MACE-MPA-0 (machine-learned potential) predicts that TaPt6Ga (space group Amm2) has a transverse speed of sound in a polycrystal of 2.070 km/s and an elastic Debye temperature of 277.3 K.
HSE06 predicts that ZnIn4Sb4S (space group R3m) (remark: doubtful: it includes the strain energy of another functional's geometry) has a formation energy of -0.3 eV per atom.
HSE06 predicts that Pb2SnZnTe4 (space group R-3m) has a calculated band gap of 0.0 eV.
HSE06 predicts that Ca2CrVO6 (space group C2/m) (fixed Ca2CrTaO6 cell) has a net magnetic moment of 0.3 μB per atom.
r2SCAN gives Y6Co4AgAu (space group I4/mmm) a density of states within about 0.4 eV of the Fermi level of 0.561 states/eV per atom, a spin polarisation near the Fermi level of 14.29 % and a largest spin moment on one atom of 1.474 μB.
r²SCAN+rVV10 gives MoSn2S4Se2 (space group C2/m) (+1% biaxial strain in the (001) plane) a longest distance from Se to its first shell of neighbours of 2.688 Å and a strain normal to the (001) plane of -1.077 %.
WC predicts that Co2PtAl4 (space group R-3m) (remark: doubtful: it includes the strain energy of another functional's geometry) has a formation energy of -0.6 eV per atom.
r2SCAN gives Sc3Cu2Cd (space group P4/mmm) a formation energy of -0.3 eV per atom.
HSE06 gives Mn4FeRu3Ni4Ga4 (space group P-43m) a density of states within about 0.4 eV of the Fermi level of 0.422 states/eV per atom, a spin polarisation near the Fermi level of -18.73 % and a largest spin moment on one atom of 3.914 μB.
PBEsol+D3 gives Li2PbF6 (space group R3) (remark: without LO-TO splitting) a highest zone-center phonon frequency of 483 cm⁻¹.
RPA@r²SCAN predicts that Ti7Te (space group Fm-3m) has a formation energy of -0.1 eV per atom.
r2SCAN predicts that MnAl (space group Pm-3m) (-0.75% [111] uniaxial strain) has a calculated band gap of 0.0 eV.
r²SCAN+rVV10 predicts that TaMoW6 (space group Cmmm) (remark: doubtful) has a density of states within about 0.2 eV of the Fermi level of 0.369 states/eV per atom.
LDA (VWN) predicts that ScZrBi (space group I4/mmm) (-3% isotropic strain within the (110) plane) has a calculated band gap of 0.0 eV.
PBEsol gives Ti3Rh6Fe2Ir (space group C2/m) a formation energy of -0.5 eV per atom.
r2SCAN gives Ce2CuO4 (space group I4/mmm) a density of states within about 0.2 eV of the Fermi level of 0.516 states/eV per atom, a spin polarisation near the Fermi level of 86.69 % and a largest spin moment on one atom of 0.696 μB.